First-principles data

Q: What does LDA give for perovskite RbNbO3 (stress-free, space group Amm2, pseudocubic axes a ≤ b ≤ c) (remark: not checked against measurements; the perovskite cell is probably only metastable; the structure is a saddle, not a minimum)?
A: The mean polar displacement of Nb along a is 0.000 Å, the mean polar displacement of Nb along b is 0.125 Å and the mean polar displacement of Nb along c is 0.125 Å.